First-principles data

We ran PBE0 on MoO₁₂W₃ (space group Cm) (remark: doubtful: the cell and its end members may not have kept one structure) and found that its formation energy referenced to the P4̄21m phases of WO₃ and MoO₃ is 1.989 meV atom⁻¹.